Simulation summary

We ran PBEsol on BiCa<sub>2</sub>Sb<sub>2</sub> (space group Immm) and found that its lowest optical phonon at the zone centre (negative if imaginary) is 47.14 cm⁻¹.
We ran r²SCAN+rVV10 on ZrWS<sub>2</sub>Se<sub>2</sub> (space group P3m1) (biaxial ε<sub>∥</sub> = +0.8%, (0001) plane) and found that its lowest optical phonon at the zone centre (negative if imaginary) is 21.16 cm⁻¹.
When Mg3Se2Te (space group I-4m2) is calculated with vdW-DF-C09, the lowest optical phonon at the zone centre (negative if imaginary) is 40.51 cm⁻¹.
We ran optB86b-vdW on InCuIrZr (space group F-43m) and found that its lowest optical phonon at the zone centre (negative if imaginary) is 92.34 cm⁻¹.
When GePTe<sub>3</sub> (space group R-3) is calculated with r²SCAN+D3(BJ) (remark: doubtful: it relaxed to a cell whose proportions differ from the given one's by over 8%), the lowest optical phonon at the zone centre (negative if imaginary) is 31.69 cm⁻¹.
When YK<sub>2</sub>O<sub>6</sub>I (space group Fm-3m) (biaxial ε<sub>∥</sub> = +1%, (001) plane) is calculated with HSE06, the lowest optical phonon at the zone centre (negative if imaginary) is 112.5 cm⁻¹.
When Li<sub>4</sub>Cs<sub>2</sub>Br<sub>5</sub>Cl (space group I-42m) (+1.2% [100]/[001] shear strain) is calculated with PBEsol, the lowest optical phonon at the zone centre (negative if imaginary) is 46.28 cm⁻¹, the mean electronic relative permittivity is 2.977 and the long-wavelength refractive index (mean over directions) is 1.725.
When Pt<sub>2</sub>YSi<sub>2</sub> (space group I4/mmm) is calculated with r²SCAN, the lowest optical phonon at the zone centre (negative if imaginary) is 57.51 cm⁻¹.